First-principles data

| compound | functional | adsorbate net charge from Bader charge analysis [e] | ΔΦ (after minus before adsorption) at one adsorbate per 1.47 nm² [eV] | top harmonic vibrational frequency of the adsorbed species [cm-1] |
|---|---|---|---|---|
| atomic Zr adsorbed on Al-terminated D023-ZrAl3(110) | rev-vdW-DF2 | 0.57 | -0.42 | 178 |